| compound | symmetry | case | theory | remark | result |
|---|---|---|---|---|---|
| RuCuAl | Imma | - | PBEsol | - | net spin moment 0.2 Bohr magnetons per atom |
| Gd₂Pd₆In | P-3m1 | - | r2SCAN+SOC | - | largest single-site spin moment (m_max) 6.806 Bohr magnetons; highest atom-resolved orbital moment m_L in absolute value 0.002 Bohr magnetons |
| Ti2MnRh2AuGa2 | P-4m2 | - | PBEsol | without LO-TO splitting | highest-frequency Γ mode without LO–TO splitting 283 cm^-1 |
| In₆AlSb₇ | R3m | - | mBEEF | doubtful: it includes the strain energy of another functional's geometry | formation energy per atom -0.2 eV/atom |
| Ba₂CdN₂ | I4/mmm | - | rSCAN | - | calculated smallest valence-to-conduction band gap at the same k-point 0.655 eV |
| Nb3Mo3GaGe | R3 | on the lattice of Nb3Mo3SnGe | r2SCAN | - | K_0 176 GPa |
| TlInAl₂Po₄ | P4/nbm | - | PET-MAD-S 1.6 (machine-learned potential) | - | highest Γ-point phonon frequency of the simulation cell 325.3 cm^-1; energy relative to the I422 ordering -0.092 meV/atom |
| MgPbSn₂Te₄ | Imma | 46% unlike-species pairs, Imma ordering | PET-OMAD-S (machine-learned potential) | - | atomic volume 31 Å3/atom |
| Zr2TaSb | P4/mmm | - | BLYP | doubtful: it includes the strain energy of another functional's geometry | formation energy per atom -0.2 eV/atom |
| MgBeCd₄Se₆ | P3m1 | - | r2SCAN | - | formation energy per atom -0.8 eV/atom |
| Mg₅SnS₄Te₂ | P3m1 | - | PBEsol | without LO-TO splitting | highest-frequency Γ mode without LO–TO splitting 370 cm^-1 |
| Cu₂Ni₂TeO₆ | C2/m | - | r2SCAN | - | calculated band gap 0.0 eV |
| Sr₂MgGeN | P2₁/m | - | vdW-DF2 | doubtful | average DOS within approximately ±0.2 eV of the Fermi level 0.623 states/eV per atom |
| FeCo₂Ga₄ | I4/mmm | - | r2SCAN | doubtful | average DOS within approximately ±0.2 eV of the Fermi level 0.280 states/eV per atom; spin polarisation of the electronic states near the Fermi level -55.11 %; largest single-site spin moment (m_max) 1.735 Bohr magnetons |
| SbGa₃Se₄Te₂ | Cm | +1.6% uniaxial deformation along [100] | r2SCAN | - | E_strain 0.931 meV/atom; σ_uniaxial (tensile > 0) 0.675 GPa |
| RhCu5 | C2/m | - | LDA (VWN) | - | average DOS within approximately ±0.2 eV of the Fermi level 0.512 states/eV per atom |